First-principles data

| crystal | symmetry | system | theory | remark | γ_surf [J/m2] |
|---|---|---|---|---|---|
| BSb | F-43m | (110) surface | DFT-r2SCAN | - | 1.31 |
| ZnS2H2(110) | Fdd2, no. 43 | - | DFT-r2SCAN | - | 0.32 |
| Ta29BiN50(010) | Amm2, no. 38 | - | DFT-r2SCAN | may be polar | 1.23 |
| GdSb8B7F64(010) | Cm, no. 8 | - | r²SCAN+rVV10 | perhaps lowered by a distortion | 0.21 |
| GaCoMn2(112) | Imm2, no. 44 | - | DFT-r2SCAN | - | 1.76 |
| Bi3Ti3O11 | Pn-3 | (111) surface | DFT-r2SCAN | - | 0.85 |
| MgZnHfO4 | P4122 | (100) surface | DFT-r2SCAN | - | 1.44 |
| Ti3Na2Te2(001) | I4/mmm, no. 139 | - | r²SCAN+rVV10 | - | 0.37 |
| copper metavanadate(100) | P21/c, no. 14 | - | DFT-r2SCAN | - | 0.63 |
| PdK2Sb2(130) | Cmcm, no. 63 | - | r²SCAN+rVV10 | - | 0.41 |
| Li2Rh3Sn | P-3m1 | (20-21) surface | r²SCAN+rVV10 | - | 1.86 |
| La5NSe4 | C2/m | (10-1) surface | DFT-r2SCAN | - | 0.55 |
| Ca6GeO8(211) | Fm-3m, no. 225 | - | DFT-r2SCAN | - | 1.38 |
| Pt3IrSb4(11-20) | P-3m1, no. 164 | - | DFT-r2SCAN | - | 0.80 |
| In2TlF7(100) | C2/m, no. 12 | - | r²SCAN+rVV10 | - | 0.46 |
| Ga3Pt5(201) | Pbam, no. 55 | - | DFT-r2SCAN | - | 1.23 |
| ZrSF2 | Pmma | (011) surface | DFT-r2SCAN | - | 0.50 |
| Mg2CdP2 | I-42d | (112) surface | DFT-r2SCAN | - | 0.59 |
| GaBaKC6(0001) | P-3m1, no. 164 | - | r²SCAN+rVV10 | - | 0.24 |
| Co4MnGe6(100) | I-42m, no. 121 | - | DFT-r2SCAN | - | 1.31 |
| ZnV(001) | Cmme, no. 67 | - | DFT-r2SCAN | - | 0.85 |
| Ni4ScSi(010) | Cmmm, no. 65 | treated as non-magnetic | DFT-r2SCAN | - | 2.14 |
| Al5In2N4(0001) | P3m1, no. 156 | - | DFT-r2SCAN | - | 0.23 |
| Bi3Sc5(10-12) | P63/mcm, no. 193 | - | r²SCAN+rVV10 | - | 0.97 |